Computed values

C24H28N2O6 (P-1); r2SCAN+rVV10; electron effective mass m$_{e}$* at 15° to [1$\bar{1}$0] 8.2 mₑ; electron effective mass m$_{e}$* at 13° to [11$\bar{1}$] 20 mₑ; electron effective mass m$_{e}$* at 27° to [111] 38 mₑ
K4MgCl6 (R-3c); r2SCAN+rVV10 shifted to the HSE06 gap; ordinary-ray index of refraction at a wavelength of 589 nm 1.61; refractive index for 589 nm light polarised parallel to the c-axis 1.62
Rb3AuH6 (I4/mmm); r2SCAN meta-GGA; E above hull 32 meV per atom; E$_{coh}$ per atom 2.16 eV atom⁻¹; crystal density 3.76 g/cm^3; formation enthalpy with spin-orbit coupling -0.204 eV atom⁻¹
AuNi$_{2}$PdSc$_{4}$ (R$\bar{3}$m); r2SCAN meta-GGA; formation energy from the elements -0.6 eV atom⁻¹
Au$_{2}$MgPd (P4/mmm); r2SCAN meta-GGA; elastic constant C$_{11}$ 187 GPa; elastic constant C$_{12}$ 102 GPa; elastic constant C$_{13}$ 117 GPa; elastic constant C$_{33}$ 186 GPa; elastic constant C$_{44}$ 75.1 GPa; elastic constant C$_{66}$ 40.8 GPa
Br$_{6}$NpRb$_{2}$ (P4/mnc); r2SCAN+U; average atomic basin volume of rubidium from Bader analysis 31.3 Å^3; average atomic basin volume of neptunium from Bader analysis 19.3 Å^3; average atomic basin volume of bromine from Bader analysis 42.0 Å^3
Li$_{5}$ScSn$_{6}$ (P2/m); r2SCAN meta-GGA; bulk resistivity times mean free path along the axis where the product is largest 20.7 ×10⁻¹⁶ Ω m²
La$_{3}$Fe$_{4}$CmO$_{12}$ (Pm); r2SCAN+U; mean atoms-in-molecules (AIM) charge on La 2.15 e; mean atoms-in-molecules (AIM) charge on Fe 1.89 e; mean net Bader charge per curium atom 2.13 e; mean atoms-in-molecules (AIM) charge on O -1.34 e